| Compound | Symmetry | System | measured | Theory | Result |
|---|---|---|---|---|---|
| LaZn₂GaGe | Imm2, no. 44 | - | - | HSE06 | calculated VBM–CBM gap 0.00 eV |
| SrO | P6₃/mmc, no. 194 | on the lattice of BaO | unstrained SrO (NaCl type, Fm-3m): smallest direct gap = 5.79 eV (single crystal, 2 K, direct gap at X point) | HSE06 | calculated E_g^dir 3.408 eV |